r2SCAN+rVV10 predicts that the band of the antisymmetric C-H stretch of CH3 bonded to In (4 modes per cell) at the reacting site after the step Hf-O-H* + InMe3 → Hf-O-InMe2* + CH4 (earlier: HfCl4 binds at O-H and loses Cl as HCl, then H2O replaces the grafted group's Cl with OH, releasing HCl (three times)) on SiO2(101) (α-cristobalite, 4.9 single silanols/nm²) (1.6 nm² cell) (remark: such values missed their lab check in r2SCAN+rVV10; the product may have lower forms) has a lowest harmonic frequency in the band of 3123 1/cm and an upper end of the band's harmonic frequency range of 3134 1/cm.